DFT results

| crystal | space group | functional | remark | result | expt. |
|---|---|---|---|---|---|
| YAg₄ intermetallic | I4/m | LDA | - | atomic volume 17.9 Å³ per atom | - |
| Rb2K2H3(OH) | Fmm2 | rev-vdW-DF2 | - | E_f -0.62 eV/atom | - |
| Hf₃ZrN₄ (hafnium zirconium nitride) | Pm3̄m | r2SCAN | - | atomic volume 11.7 Å³ per atom | - |
| NaCuHfSe₃ (sodium copper hafnium selenide) | Cmcm | r2SCAN+rVV10 | without LO-TO splitting | ω_max(Γ) 223 cm^-1 | - |
| Li₆Zr₄S₁₁ (lithium zirconium sulfide) | C2/m | r2SCAN | - | mass per unit volume 3.18 g/cc; E_compound − E_competing phases 20 meV atom⁻¹; cohesive energy 4.80 eV/atom | - |
| Pt₂InSb (platinum indium antimonide) | Pmma | r2SCAN | - | magnetic moment 0.00 Bohr magnetons per atom | - |
| Co₃Si (cobalt silicide) | Fm3̄m | r2SCAN | - | magnetic moment 1.07 Bohr magnetons per atom | - |
| Li₂CaMgCl₆ (lithium calcium magnesium chloride) | R3 | r2SCAN | - | E_f -2.28 eV/atom | - |
| Zr₆PdPb₂ intermetallic | P6̄2m | PBEsol | - | magnetic moment 0.00 Bohr magnetons per atom | - |
| Li₂V₈Au₃H₇ (lithium vanadium gold hydride) | Cmme | PBEsol | - | E_f -0.26 eV/atom | - |
| ZrCoAs (zirconium cobalt arsenide) | F4̄3m | r2SCAN | - | computed bandgap 1.37 eV | - |
| HgAsO₃ | P3̄1m | r2SCAN | - | averaged effective mass of the heavier carrier type (electron or hole) 0.80 mₑ | - |
| Ba₂LaTaO₆ (barium lanthanum tantalum oxide) | R3̄ | r2SCAN | - | effective mass of electrons 0.93 mₑ | - |
| Ni₂TiSn intermetallic | Fm3̄m | r2SCAN | - | mass per unit volume 8.45 g/cc; E_compound − E_competing phases 55 meV atom⁻¹; cohesive energy 4.74 eV/atom; Fermi-level density of states 0.58 per eV per atom | density = 8.35 g/cm³ (AlCu2Mn type, powder, X-ray density) |
| ZrTaTe6 | P21/m | r2SCAN+rVV10 | - | E_f -0.57 eV/atom | - |
| TlPb2Nb3O10 | P3m1 | r2SCAN | - | atomic volume 14.3 Å³ per atom | - |
| BaMn₂Bi₂ intermetallic | P3̄m1 | HSE06 | - | computed smallest direct band-gap energy Eg,dir 0.99 eV | - |
| Hf6Be22B | Fm-3m | r2SCAN | the magnetic order is undecided | maximum magnetic moment on an individual atom 0.16 Bohr magnetons; magnetic polarization J 0.08 T; Fermi-level spin polarization magnitude 43 %; ferromagnetic stabilization energy relative to the lowest competing magnetic order 8 meV per magnetic atom | - |
| Rb₃NO₂I₂ | P1 | r2SCAN+rVV10 | - | atomic volume 34.4 Å³ per atom | - |
| HfAsI | Pmmn | r2SCAN+D4 | - | effective mass of electrons 0.88 mₑ | - |
| Y₃C₃SCl | C2/m | r2SCAN+rVV10 | - | majority-minus-minority spin polarisation of the current 0.0 %; RMS Fermi velocity vF,rms 6.71 10⁵ m/s; min. plasma freq. over all directions 0.28 eV; ρ × λ 23.4 10⁻¹⁶ Ω m²; ρλ figure of merit along the optimum axis 11.8 10⁻¹⁶ Ω m²; plasma frequency maximized over polarization directions 5.53 eV | - |
| PbTiGeO5 | C2/c | r2SCAN | - | computed smallest direct band-gap energy Eg,dir 2.27 eV | - |
| ScTiTaO₆ (scandium titanium tantalum oxide) | P4₂nm | r2SCAN | - | high-frequency dielectric constant ε∞ 5.51; frequency of the lowest Γ-point optical mode -8 cm^-1; highest Γ-point phonon frequency including LO–TO splitting 841 cm^-1 | - |
| Tl2HgSnS4 | I-42m | HSE06 | - | E_f -0.38 eV/atom | - |